When Co1 Ni1 Pd1 Si6 (Imm2) (-1.6% axial strain in the [010] direction) is calculated with MACE-MPA-0 (machine-learned potential), the volume is 14.1 Å³/atom. We ran r²SCAN on SnGe2Si3N8 (Pm) (+1.2% biaxial strain in the (010) plane) and found that its static permittivity is 9.5. When Mo1 O6 Te1 (I4/m) is calculated with TPSS (remark: doubtful: it includes the strain energy of another functional's geometry), the energy of formation is -1.28 eV/atom. When F1 Na2 Pr1 Te2 (Cmmm) (in the Na2ScTe2F lattice) is calculated with GGA-PBE, the mean distance to the nearest neighbour is 2.645 Å and the mean distance from the Pr site to its 2 nearest neighbours is 2.191 Å.